Computed values

Cu6Zn8Ga (R-3); r²SCAN; electrons per atom (filled shells, Cu 3d): 9.8; band centre from the Fermi level (filled shells, Cu 3d): -3.45 eV; electrons per atom (filled shells, Zn 3d): 10; band centre from the Fermi level (filled shells, Zn 3d): -7.36 eV; electrons per atom (filled shells, Ga 4s): 1.5; band centre from the Fermi level (filled shells, Ga 4s): -6.70 eV
monoclinic ordered Cd₀.₅Zn₀.₅O (Cm, #8); r²SCAN; electrons per atom (filled shells, Cd 4d): 9.9; band centre from the valence band top (filled shells, Cd 4d): -7.07 eV; electrons per atom (filled shells, Zn 3d): 9.9; band centre from the valence band top (filled shells, Zn 3d): -4.81 eV; electrons per atom (filled shells, O 2p): 5.3; band centre from the valence band top (filled shells, O 2p): -2.59 eV